Simulation summary

| Formula | Symmetry | Case | Functional | Remark | Result |
|---|---|---|---|---|---|
| PtMoS4 | P-6m2 | - | GFN1-xTB (tight binding) | doubtful: it relaxed to a cell whose proportions differ from the given one's by over 8% | near-Fermi-level density of states (DOS, window half-width ≈ 0.2 eV) 0.553 states/eV per atom |
| tungsten ruthenium oxide (WRuO4) | Cmmm | - | r2SCAN | - | near-Fermi-level density of states (DOS, window half-width ≈ 0.2 eV) 0.400 states/eV per atom |
| TiTaCSi | R3m | - | PBE | - | near-Fermi-level density of states (DOS, window half-width ≈ 0.2 eV) 0.588 states/eV per atom; mean Fermi velocity ⟨vF⟩ 4.360 10⁵ m/s |
| Hf2Zr2C3N | R-3m | biaxial ε∥ = +0.5%, (0001) plane | vdW-DF-C09 | - | near-Fermi-level density of states (DOS, window half-width ≈ 0.2 eV) 0.147 states/eV per atom |
| cobalt iridium nickel silicide (CoIr2NiSi4) | Pm | - | PBE | - | near-Fermi-level density of states (DOS, window half-width ≈ 0.2 eV) 0.303 states/eV per atom |
| calcium silicide (CaSi2) | I4_1/amd | - | r2SCAN | - | near-Fermi-level density of states (DOS, window half-width ≈ 0.2 eV) 0.240 states/eV per atom |
| zirconium chromium nitride (ZrCrN2) | P-3m1 | - | PBE | not the ground state | near-Fermi-level density of states (DOS, window half-width ≈ 0.2 eV) 0.338 states/eV per atom; mean Fermi velocity ⟨vF⟩ 3.247 10⁵ m/s; spin polarisation of the electronic states near the Fermi level 45.29 %; largest atomic spin magnetic moment 2.182 μ_B |
| Pb2CGe | P-4m2 | - | PBEsol | - | near-Fermi-level density of states (DOS, window half-width ≈ 0.2 eV) 0.323 states/eV per atom; mean Fermi velocity ⟨vF⟩ 4.475 10⁵ m/s; G_Hill 13.05 GPa; Hill Young's modulus EH 36.36 GPa; C11 70.09 GPa; C12 54.44 GPa |
| WC-type MoP | - | biaxial ε∥ = -2%, (0001) plane | PBEsol | - | near-Fermi-level density of states (DOS, window half-width ≈ 0.2 eV) 0.352 states/eV per atom; mean Fermi velocity ⟨vF⟩ 6.759 10⁵ m/s; energy difference ΔE with respect to the unstrained lattice 14.81 meV per atom; mean in-plane stress (negative in compression) -8.322 GPa |
| SnGeSi2P4 | I-4 | - | PBE | - | near-Fermi-level density of states (DOS, window half-width ≈ 0.2 eV) 0.323 states/eV per atom |
| intermetallic NiCu2Zn | P4/mmm | -0.8% uniaxial strain parallel to [110] | revPBE | - | near-Fermi-level density of states (DOS, window half-width ≈ 0.2 eV) 0.290 states/eV per atom; mean Fermi velocity ⟨vF⟩ 6.155 10⁵ m/s |
| Be4ReGa | F-43m | +3% uniaxial strain along [111] | PBE | - | near-Fermi-level density of states (DOS, window half-width ≈ 0.2 eV) 0.503 states/eV per atom |
| TiWCo4 | F-43m | - | PBE | - | near-Fermi-level density of states (DOS, window half-width ≈ 0.2 eV) 1.595 states/eV per atom; spin polarisation of the electronic states near the Fermi level -9.62 %; largest atomic spin magnetic moment 0.291 μ_B |
| intermetallic Fe2CoNi | P4/mmm | - | PBEsol | - | near-Fermi-level density of states (DOS, window half-width ≈ 0.2 eV) 1.177 states/eV per atom; spin polarisation of the electronic states near the Fermi level -75.20 %; largest atomic spin magnetic moment 2.681 μ_B |
| tantalum titanium silicide (TaTi3Si4) | Pmmm | lattice parameters set to ZrTi3Si4 values | PBEsol | - | near-Fermi-level density of states (DOS, window half-width ≈ 0.2 eV) 0.620 states/eV per atom |
| KCaWNbO6 | F-43m | under an applied pressure of 7.5 GPa | LAK | - | near-Fermi-level density of states (DOS, window half-width ≈ 0.2 eV) 0.230 states/eV per atom |
| ζ′-Au5Sn | - | biaxial ε∥ = -0.75%, (0001) plane | PBE | - | near-Fermi-level density of states (DOS, window half-width ≈ 0.2 eV) 0.255 states/eV per atom |
| intermetallic RhCo | R-3m | biaxial ε∥ = -3%, (11-20) plane | PBE | - | near-Fermi-level density of states (DOS, window half-width ≈ 0.2 eV) 1.176 states/eV per atom; mean Fermi velocity ⟨vF⟩ 3.697 10⁵ m/s; spin polarisation of the electronic states near the Fermi level -14.59 %; largest atomic spin magnetic moment 1.680 μ_B |
| palladium nickel germanide (PdNiGe2) | Pmn2_1 | - | vdW-DF | - | near-Fermi-level density of states (DOS, window half-width ≈ 0.2 eV) 0.384 states/eV per atom |
| trigonal IrTe2 | - | - | r2SCAN+rVV10 | - | near-Fermi-level density of states (DOS, window half-width ≈ 0.2 eV) 0.534 states/eV per atom; mean Fermi velocity ⟨vF⟩ 6.344 10⁵ m/s |
| intermetallic Fe2PtNi | Cmmm | uniaxially strained by -3% along [001], zero transverse strain | PBE | - | near-Fermi-level density of states (DOS, window half-width ≈ 0.2 eV) 0.626 states/eV per atom; mean Fermi velocity ⟨vF⟩ 4.299 10⁵ m/s; spin polarisation of the electronic states near the Fermi level -40.40 %; largest atomic spin magnetic moment 2.705 μ_B; energy difference ΔE with respect to the unstrained lattice 15.62 meV per atom; axial stress under uniaxial loading (tensile positive) -13.52 GPa |
| hafnium zirconium niobium nitride (HfZr2NbN4) | R3m | +1.5% uniaxial strain parallel to [0001] | PBEsol | - | near-Fermi-level density of states (DOS, window half-width ≈ 0.2 eV) 0.369 states/eV per atom; energy difference ΔE with respect to the unstrained lattice 2.466 meV per atom; axial stress under uniaxial loading (tensile positive) 4.727 GPa |
| CuCoSeTe | - | two-dimensional structure | PBE | - | near-Fermi-level density of states (DOS, window half-width ≈ 0.2 eV) 0.847 states/eV per atom; spin polarisation of the electronic states near the Fermi level -46.11 %; largest atomic spin magnetic moment 1.802 μ_B |
| intermetallic Ag2AuSn | P3m1 | biaxial ε∥ = +1%, (0001) plane | RPBE | doubtful | near-Fermi-level density of states (DOS, window half-width ≈ 0.2 eV) 0.340 states/eV per atom |